Simulation summary

| compound | symmetry | theory | remark | energy of mixing from In2B2PSb3 and In2B2PAs3 in the P-4m2 structure [meV/atom] |
|---|---|---|---|---|
| tetragonal In4B4P2SbAs5 | I-42m | LDA | doubtful: it includes the strain energy of another functional's geometry | -5.144 |